According to PBEsol, double perovskite TaLa2NaO6 has a magnetic moment per atom of 0.0 Bohr magnetons per atom.

According to r²SCAN+rVV10, CsZn2Sb2 in I4/mmm has a magnetic moment per atom of 0.0 Bohr magnetons per atom.

At the r²SCAN level, cubic lithium nickel nitride LiNi3N in Pm-3m shows a magnetic moment per atom of 0.3 Bohr magnetons per atom.

According to PBEsol, cubic platinum digermanide in Fm-3m has a magnetic moment per atom of 0.0 Bohr magnetons per atom.

According to r²SCAN, hexagonal intermetallic CsCaAuHg3 in P6/mmm has a magnetic moment per atom of 0.0 Bohr magnetons per atom.

At the r²SCAN level, tetragonal yttrium tin silicide Y2SnSi2 in P4/mbm shows a magnetic moment per atom of 0.0 Bohr magnetons per atom.

At the rev-vdW-DF2 level, tetragonal thorium nitride bromide in P4/nmm shows a magnetic moment per atom of 0.0 Bohr magnetons per atom.

According to r²SCAN, CsCl-type ZnLa in Pm-3m has a magnetic moment per atom of 0.0 Bohr magnetons per atom.

According to r²SCAN, hexagonal intermetallic Th2RhAu in P-6m2 has a magnetic moment per atom of 0.0 Bohr magnetons per atom.

According to r²SCAN+D4, trigonal mercury phosphide HgP2 in P-3m1 has a magnetic moment per atom of 0.0 Bohr magnetons per atom.

According to r²SCAN, Ta2NiH in C2/m has a magnetic moment per atom of 0.0 Bohr magnetons per atom.

According to vdW-DF-cx, rhombohedral ordered AgBr0.5Cl0.5 in R-3m has a magnetic moment per atom of 0.0 Bohr magnetons per atom.